Calculated properties

Calculations on tetragonal TlSr₂YCu₂O₇ (P4/mmm, No. 123) with r2SCAN+U yield an electric field gradient Vzz at Y of -2.86 ×10²¹ V/m², a (Vxx − Vyy)/Vzz at the Y site of 0.00, an electric field gradient Vzz at Cu of -7.79 ×10²¹ V/m², a (Vxx − Vyy)/Vzz at the Cu site of 0.00, a Cu quadrupolar coupling constant CQ (absolute value) of 41.4 MHz and a highest zero-field quadrupole resonance frequency of the Cu nuclei of 20.7 MHz.

Calculations on cubic Cu₆GaO₈Cl (Fm3̄m, No. 225) with r2SCAN yield an electric field gradient Vzz at O of -8.56 ×10²¹ V/m², a (Vxx − Vyy)/Vzz at the O site of 0.27, an O quadrupolar coupling constant CQ (absolute value) of 5.30 MHz and a highest zero-field quadrupole resonance frequency of the O nuclei of 1.57 MHz.

With r2SCAN, we obtain for Pd9Al2Sb (P4/mmm) an electric field gradient Vzz at Al of -0.04 ×10²¹ V/m², an electric field gradient Vzz at Sb of 4.18 ×10²¹ V/m², a (Vxx − Vyy)/Vzz at the Sb site of 0.00, a Sb quadrupolar coupling constant CQ (absolute value) of 54.9 MHz and a highest zero-field quadrupole resonance frequency of the Sb nuclei of 16.5 MHz.

Calculations on monoclinic Ge₂ON₂ (Cc, No. 9) with r2SCAN yield an electric field gradient Vzz at O of 11.4 ×10²¹ V/m², a (Vxx − Vyy)/Vzz at the O site of 0.64, an O quadrupolar coupling constant CQ (absolute value) of 7.06 MHz and a highest zero-field quadrupole resonance frequency of the O nuclei of 1.98 MHz.

With r2SCAN, we obtain for orthorhombic LaBe₃P₃ (Pnma, No. 62) an electric field gradient Vzz at La of 4.42 ×10²¹ V/m², a (Vxx − Vyy)/Vzz at the La site of 0.06, a La quadrupolar coupling constant CQ (absolute value) of 22.0 MHz and a highest zero-field quadrupole resonance frequency of the La nuclei of 4.72 MHz.

With r2SCAN+rVV10, we obtain for PtSO4 (Ibam) an electric field gradient Vzz at S of 2.51 ×10²¹ V/m², a (Vxx − Vyy)/Vzz at the S site of 0.14, a S quadrupolar coupling constant CQ (absolute value) of 4.22 MHz, a highest zero-field quadrupole resonance frequency of the S nuclei of 2.12 MHz, an electric field gradient Vzz at O of 14.0 ×10²¹ V/m² and a (Vxx − Vyy)/Vzz at the O site of 0.71.

Calculations on LiInO2 (I41/amd) with r2SCAN yield an electric field gradient Vzz at Li of 0.181 ×10²¹ V/m², a (Vxx − Vyy)/Vzz at the Li site of 0.00, a Li quadrupolar coupling constant CQ (absolute value) of 0.175 MHz, a highest zero-field quadrupole resonance frequency of the Li nuclei of 0.088 MHz, an electric field gradient Vzz at In of -1.26 ×10²¹ V/m² and a (Vxx − Vyy)/Vzz at the In site of 0.00.

With r2SCAN, we obtain for monoclinic NaTl₂YF₆ (C2/m, No. 12) an electric field gradient Vzz at Na of 0.153 ×10²¹ V/m², a (Vxx − Vyy)/Vzz at the Na site of 0.50, a Na quadrupolar coupling constant CQ (absolute value) of 0.385 MHz, a highest zero-field quadrupole resonance frequency of the Na nuclei of 0.200 MHz, an electric field gradient Vzz at Tl of -2.63 ×10²¹ V/m² and a (Vxx − Vyy)/Vzz at the Tl site of 0.30.

With r2SCAN, we obtain for Ti2Ni3Pd3 (Pmmm) an electric field gradient Vzz at Ti of -0.08 ×10²¹ V/m², a (Vxx − Vyy)/Vzz at the Ti site of 0.15, a Ti quadrupolar coupling constant CQ (absolute value) of 0.488 MHz and a highest zero-field quadrupole resonance frequency of the Ti nuclei of 0.104 MHz.

Calculations on monoclinic LaBiO₃ (P2₁/m, No. 11) with r2SCAN yield an electric field gradient Vzz at La of 5.46 ×10²¹ V/m², a (Vxx − Vyy)/Vzz at the La site of 0.97, a La quadrupolar coupling constant CQ (absolute value) of 27.2 MHz, a highest zero-field quadrupole resonance frequency of the La nuclei of 5.24 MHz, an electric field gradient Vzz at Bi of -49.7 ×10²¹ V/m² and a (Vxx − Vyy)/Vzz at the Bi site of 0.66.

With r2SCAN, we obtain for tetragonal Sr₂Zn₄InGa₃ (P4̄m2, No. 115) an electric field gradient Vzz at Sr of 2.51 ×10²¹ V/m², a (Vxx − Vyy)/Vzz at the Sr site of 0.11, a Sr quadrupolar coupling constant CQ (absolute value) of 18.5 MHz, a highest zero-field quadrupole resonance frequency of the Sr nuclei of 3.08 MHz, an electric field gradient Vzz at In of -9.37 ×10²¹ V/m² and a (Vxx − Vyy)/Vzz at the In site of 0.00.

Calculations on tetragonal CsRbBr₂ (P4/mmm, No. 123) with r2SCAN+rVV10 yield an electric field gradient Vzz at Cs of 0.00 ×10²¹ V/m² and an electric field gradient Vzz at Rb of 0.00 ×10²¹ V/m².

Calculations on tetragonal Pd₇BiSb₂ (I4/mmm, No. 139) with r2SCAN yield an electric field gradient Vzz at Bi of 9.04 ×10²¹ V/m², a (Vxx − Vyy)/Vzz at the Bi site of 0.00, a Bi quadrupolar coupling constant CQ (absolute value) of 92.2 MHz, a highest zero-field quadrupole resonance frequency of the Bi nuclei of 15.4 MHz, an electric field gradient Vzz at Sb of -5.16 ×10²¹ V/m² and a (Vxx − Vyy)/Vzz at the Sb site of 0.00.

Calculations on SrCa3Cu2O6 (Cm) with r2SCAN+U yield an electric field gradient Vzz at Sr of 1.70 ×10²¹ V/m², a (Vxx − Vyy)/Vzz at the Sr site of 0.14, a Sr quadrupolar coupling constant CQ (absolute value) of 12.6 MHz and a highest zero-field quadrupole resonance frequency of the Sr nuclei of 2.09 MHz.

With r2SCAN+rVV10, we obtain for cubic Rb₂MgGeCl₆ (Fm3̄m, No. 225) an electric field gradient Vzz at Rb of 0.00 ×10²¹ V/m², an electric field gradient Vzz at Mg of 0.00 ×10²¹ V/m², an electric field gradient Vzz at Ge of 0.00 ×10²¹ V/m², an electric field gradient Vzz at Cl of 9.81 ×10²¹ V/m², a (Vxx − Vyy)/Vzz at the Cl site of 0.00 and a Cl quadrupolar coupling constant CQ (absolute value) of 19.4 MHz.

Calculations on V2CrIr9 (P4/mmm) with r2SCAN yield an electric field gradient Vzz at V of 0.00 ×10²¹ V/m², an electric field gradient Vzz at Cr of 1.06 ×10²¹ V/m², a (Vxx − Vyy)/Vzz at the Cr site of 0.00, a Cr quadrupolar coupling constant CQ (absolute value) of 3.84 MHz and a highest zero-field quadrupole resonance frequency of the Cr nuclei of 1.92 MHz.